Calculated properties

compound; symmetry; system; method; remark; result
CaTiCl6; P321; temperature: 300; Boltzmann equation in PET-MAD, on a structure that the potential relaxed and DFT didn't; -; "κ_C/(κ_P + κ_C) at 300 K (phonon BTE, ML potential) 42.56 %; relative weight of the four-phonon channel in the scattering of phonons that carry heat, from MLIP-based Boltzmann transport at 300 K 17.2 %; Λ_50 at 300 K (phonon BTE, MLIP) 11.6 nm; phonon thermal conductivity along a at 300 K from the BTE with MLIP force constants 0.75 W/m-K; b-axis lattice thermal conductivity at 300 K (machine-learned interatomic potential, phonon BTE) 0.75 W/m-K; lattice contribution to the c-axis thermal conductivity at 300 K from Boltzmann transport theory with a machine learning potential (MLP) 0.98 W/m-K"
tetragonal ZnCo3S4; No. 121; -; r²SCAN; -; "ρ 4.18 g/cm3; decomposition energy (negative if stable) 18 meV atom⁻¹; crystal binding energy relative to isolated atoms 4.04 eV atom⁻¹"
tetragonal La3Pd2O6; No. 139; -; r²SCAN; -; magnetic moment 0.00 μB per atom
monoclinic Cd3O2S; No. 9; -; Boltzmann equation in r2SCAN; -; "relative coherence contribution to the lattice thermal conductivity at 300 K (BTE, r2SCAN) 4.08 %; ratio of largest to smallest principal lattice thermal conductivity at 300 K from the phonon Boltzmann equation at the r²SCAN level 1.15; lattice thermal conductivity along the least conductive direction at 300 K (BTE, r2SCAN) 3.50 W/m-K; r2SCAN BTE mode-averaged phonon linewidth normalized by frequency at 300 K 1.57 %; average κ_L at 300 K (BTE, r2SCAN) 3.81 W/m-K; direction-averaged κ_L (r2SCAN, 300 K, 50 nm grains) 2.3 W/m-K"
Ag2HgSnTe4; I-4; -; Boltzmann transport at a constant relaxation time (r2SCAN's bands fitted to HSE06's, with spin-orbit coupling); -; "conductivity effective mass at a hole concentration of 10²⁰ cm⁻³ and 300 K 0.47 m_0; Seebeck coefficient at 300 K and a hole concentration of 10²⁰ cm⁻³ in the constant relaxation time approximation 88 μV K⁻¹; n-type power factor anisotropy at 300 K (best-axis peak over worst-axis value at the same doping) 1.0; p-type power factor anisotropy at 300 K (best-axis peak over worst-axis value at the same doping) 1.0; complexity factor N_v*K* at an electron doping level of 10²⁰ cm⁻³ and T = 300 K 1.7; N_v*K* for holes (p = 10²⁰ cm⁻³, T = 300 K) 1.7"
monoclinic Ta2O3(SeO3)2; No. 12; -; HSE06; -; calculated smallest direct gap 4.69 eV
tetragonal Si3As4; No. 121; -; r²SCAN; -; r2SCAN high-frequency relative permittivity 12.97
rhombohedral K12TaO6; No. 148; -; r²SCAN; -; heat of formation -1.35 eV atom⁻¹
cubic SnO; No. 198; (110) facet; r2SCAN+rVV10; -; surface energy 0.59 J m-2
Th5Sb3; P4/mmm; -; r²SCAN; -; "ρ 10.09 g/cm3; decomposition energy (negative if stable) 46 meV atom⁻¹; crystal binding energy relative to isolated atoms 5.45 eV atom⁻¹; N(E_F) 0.80 per eV per atom"
Cu3Hg; P63/mmc; -; r²SCAN; -; bulk modulus 130 GPa
rhombohedral LaAuAl4Ge2; No. 166; -; r²SCAN; -; "shear modulus 52 GPa; Young's modulus 130 GPa"
cubic Co3Sn4Ge3; No. 229; -; r²SCAN; -; V/N 17.5 Å³/atom
tetragonal HfO2; -; -; r²SCAN; -; magnetic moment 0.00 μB per atom
B3 BeS; -; -; LDA; -; "TDDFT reflectance at 58.4 nm 22.2 %; TDDFT reflectance at 30.4 nm 0.36 %; TDDFT absorption depth at 58.4 nm 13.7 nm; TDDFT absorption depth at 30.4 nm 249.7 nm"
cubic LiMgIrSn; No. 216; -; r2SCAN+rVV10; -; magnetic moment 0.00 μB per atom
monoclinic Cs4K2Ti2O7; No. 14; -; HSE06; -; "calculated smallest direct gap 5.03 eV; bandgap calculated with spin–orbit coupling (SOC) 5.03 eV"
tetragonal Mo2Tc5Ge2; No. 139; -; r²SCAN; -; bulk modulus 272 GPa
tetragonal NpWO6; No. 87; -; HSE06, on the structure from r2SCAN+U, of the electrons alone, at long wavelengths; -; "birefringence δ 0.015; refractive index (RI) 2.458"
orthorhombic La4O4S3; No. 38; -; Boltzmann equation in r2SCAN; -; "relative coherence contribution to the lattice thermal conductivity at 300 K (BTE, r2SCAN) 3.51 %; ratio of largest to smallest principal lattice thermal conductivity at 300 K from the phonon Boltzmann equation at the r²SCAN level 2.16; lattice thermal conductivity along the least conductive direction at 300 K (BTE, r2SCAN) 3.58 W/m-K; r2SCAN BTE mode-averaged phonon linewidth normalized by frequency at 300 K 1.77 %; isotropic average of the lattice thermal conductivity at 300 K at the r2SCAN level 5.9 W/m-K"
orthorhombic V2RuSi; No. 40; -; isotropic Eliashberg theory in PBEsol; -; isotropic Eliashberg T_c 0.3 K
rhombohedral ZrTaN3; No. 148; wavelength: 355, thickness: 2000, diameter: 80, bias: 5, gap: HSE06, bands: semilocal, electron mobility: 31.5, hole mobility: 14.5; HSE06, with r2SCAN's spin-orbit correction; with an input set by hand; calculated photodiode band gap 2.65 eV
AgCuIn2S4; I-4; bands: hse06, direction: fastest, kelvin: 300, field: 100, length: 50; ensemble Monte Carlo (on r2SCAN's valleys corrected by HSE06); -; "peak drift velocity v_p of electrons 1.94 10⁷ cm/s; field required for 90% of maximum electron velocity 19 kV/cm; threshold field E_th for peak electron velocity 27 kV/cm; drop in electron drift velocity from its peak to its value at twice the peak field 27 %; v_drift (electrons, F = 100 kV/cm) 0.93 10⁷ cm/s; average electron energy at 100 kV/cm 0.980 eV"
InTa3Se2; P4/mmm; -; PBEsol; -; magnetic moment 0.00 μB per atom
orthorhombic LuCuO3; No. 62; -; r2SCAN+U+rVV10; -; V/N 10.4 Å³/atom
tetragonal PbSn2O6; No. 136; (100) facet; r²SCAN; -; surface energy 1.25 J m-2
monoclinic TiP2O7; No. 7; -; HSE06; -; calculated E_g 5.40 eV
MgCd3Si4P8; Cc; -; HSEsol; -; V/N 20.8 Å³/atom
triclinic Tl2ZrTa2WO11; No. 2; (10-1) facet; r²SCAN; -; surface energy 0.82 J m-2
tetragonal Pb2HfTiO6; No. 99; -; r²SCAN; -; "ρ 9.02 g/cm3; decomposition energy (negative if stable) 15 meV atom⁻¹; crystal binding energy relative to isolated atoms 6.02 eV atom⁻¹"
hexagonal Pt3B2S6; No. 175; -; r²SCAN; -; heat of formation -0.37 eV atom⁻¹
tetragonal MgV2O4; No. 88; temperature: 600; r2SCAN+U; without scattering by spins; "phonon thermal conductivity κ_ph in the direction where it is highest, from the Boltzmann equation with r2SCAN+U at 600 K 15.04 W/m-K; average lattice thermal conductivity of the isotopically pure crystal at 600 K (BTE, r2SCAN+U) 14.96 W/m-K; a-axis lattice thermal conductivity κ_lat at 600 K (r2SCAN+U, phonon BTE) 14.85 W/m-K; lattice thermal conductivity along the b axis at 600 K (BTE, r2SCAN+U) 14.85 W/m-K; r²SCAN+U Boltzmann transport lattice thermal conductivity κ_lat along [001] at 600 K 15.04 W/m-K"